Crystal  Case  Theory  Remark  Highest occupied state of the slab's upper half relative to the vacuum level [eV]  Conduction band edge of the slab's upper half on the absolute (vacuum) scale [eV]
OH-terminated a-InGaZnO4 (rearranged) after substitution of Br for 3.4 OH per nm²  surface area of 1.16 nm² per cell  HSE06//r2SCAN+rVV10  a rebuilt layer, which a real surface needn't reach; one patch of a glass that a learned potential made  -7.65  -4.58
AlN(10-10) (initially clean) + 3.2 HF(ads) per nm²  surface area of 0.93 nm² per cell  r2SCAN+rVV10  -  -6.98  -3.23